First-principles data

formula & space group & case & method & remark & shear strain (engineering) at peak stress [%] \\
\hline
TiO2 & I41/amd & anatase structure, in shear on (001) along [010], other stresses relaxed & r²SCAN & not checked against measurements; in r2SCAN an instability sets in before the peak & 24.5 \\